Simulation summary

crystal	symmetry	method	ion-clamped dielectric constant	lattice contribution to the static dielectric constant	optical index n	optical anisotropy Δn	below-gap reflectance	electronic polarizability [Å³ per formula unit]
Mg2Ge2As3P	C2	DFT (r2SCAN)	9.58	2.15	3.09	0.137	0.262	33.9
NiCoF4	Cmmm	r2SCAN+U and HSE06	2.43	2.84	1.56	0.031	0.048	5.29